Computed values

Q: What does DFT (r2SCAN) give for Dy7Co4InGe12 (space group P4/m)?
A: The interband ε2 (0.5 eV) is 44, the interband ε2 (0.75 eV) is 28, the interband ε2 (1 eV) is 27, the interband ε2 (1.25 eV) is 23, the interband ε2 (1.5 eV) is 25 and the interband ε2 (2 eV) is 21.

Task: estimate the DFT (r2SCAN) result for YSc5Al4 (space group P4/mmm).
Answer: interband ε2 (3 eV) 11 and interband ε2 (5 eV) 5.4